{"formula": "Ge3Si", "sg": "R3m", "case": "(11-20) surface plane, H-terminated 9.9 Å slab", "xc": "PBE", "electron affinity χ [eV]": 3.25}
{"formula": "PbZnS2", "sg": "R3m", "case": "(11-20) surface, 5.8 Å film", "xc": "r²SCAN", "calculated VBM–CBM gap [eV]": 2.06}
{"formula": "HfTi4N5", "sg": "R-3m", "case": "neutral Ti(Hf) center, 40-atom cell, μ_i = μ_i(pure element)", "xc": "r²SCAN", "remark": "doubtful", "energy of formation [eV]": -0.33}
{"formula": "Sb8Te5S7", "sg": "Pm", "xc": "HSE06@PBE", "calculated VBM–CBM gap [eV]": 0.75}
{"formula": "Ga2GeSiO7", "sg": "Cm", "case": "(010) surface, 12.2 Å film", "xc": "r2SCAN+D3(BJ)", "surface energy γ [J/m2]": 1.70}
{"formula": "chalcopyrite ZnSiP2", "case": "(110) surface plane, film 9.5 angstroms in thickness", "xc": "PBEsol", "calculated direct band gap [eV]": 1.081, "measured": "bulk ZnSiP2 (I-42d): smallest direct gap = 3.03 eV (80 K, thermoreflection)"}
{"formula": "ZrNb3C4", "sg": "R-3m", "case": "Ti substituting for Zr, 1 in 4", "xc": "PBEsol", "average DOS within approximately ±0.4 eV of the Fermi level [states/eV per atom]": 0.336}
{"formula": "YScAlN3", "sg": "P3m1", "xc": "PBEsol", "ΔE_f [eV atom⁻¹]": -1.63}